optB88-vdW//rev-vdW-DF2 run on bond cleavage in SiH₂CH₃* to yield CH₃* and SiH₂* on the Si-terminated HfSi(210) slab (bulk cell with b < c < a) (remark: the same calculation in rev-vdW-DF2 missed its lab check; the barrier may be far too high, as the path may not begin at the reactant's lowest pose) finished: activation barrier from the adsorbed reactant = 1.22 eV
PBEsol run on (122) twin grain boundary in monoclinic HfO₂ (remark: not checked against measurements; the cut leaves faces that lie above the crystal's plain ones) finished: work of separation = 2.20 J/m²
HSE06 run on oxygen vacancy (V_O) in the vicinity of the Al₂O₃/GaN(0001) interface, 0.8 Å into amorphous Al₂O₃ from interface 1, Ga face (0001) of GaN against Al₂O₃, site bonded to 2 Al + 1 Ga (remark: one site in one model; a lower structure may be missing; this method missed its lab check) finished: effective correlation energy U (charge +1) = -0.46 eV
LAK on r²SCAN geometries run on amorphous In-Ga-Zn-O (In:Ga:Zn = 3:1:2), In atom (bonded to 5 O; 2.85 Å from the defect) at interstitial H (charge +1; as a hydroxyl; nearest metals Zn at 2.3 Å, Zn at 2.4 Å, In at 2.6 Å, In at 2.6 Å and In at 2.8 Å) (remark: such values missed their lab check, which had only other elements; a learned potential made the glass) finished: quadrupole coupling C_Q of ¹¹⁵In = 205 MHz